{"formula": "orthorhombic Cs1 O6 Pu1 Ta1", "sg": "Imma", "xc": "r2SCAN meta-GGA", "formation enthalpy [eV per atom]": -2.77}